Computed values

Formula	Space group	Case	Method	Remark	γ_surf [J/m^2]
(001) ordered Sc0.5In0.5N surface	No. 141	thickness t = 4.5 Å	PET-OMAD-S (machine-learned potential)	-	1.1
(0001) CrSi2-type TaGe2 surface	-	thickness t = 4.5 Å	rVV10	doubtful: it includes the strain energy of another functional's geometry	1.5
(100) Ti2CO2 surface	No. 119	thickness t = 9.8 Å	GGA-PBEsol	-	1.0
(010) HfTiNbN3 surface	No. 44	thickness t = 6.5 Å	GGA-PBE	doubtful: it includes the strain energy of another functional's geometry	1.3
(100) t-HfO2 surface	-	thickness t = 7.2 Å	optB88-vdW	doubtful: it includes the strain energy of another functional's geometry	1.4
(111) Cs2ZrI6 surface	No. 225	thickness t = 6.7 Å	SCAN	doubtful: it includes the strain energy of another functional's geometry	0.1
(100) InAgTe2 surface	No. 113	thickness t = 7.3 Å	GGA-PBE	-	0.0
(11-20) AlB2-type HfB2 surface	-	thickness t = 9.4 Å	r²SCAN	-	3.8